Within r²SCAN, KAgF5 (C2/m) is found to have a volume of 14.7 Å³/atom.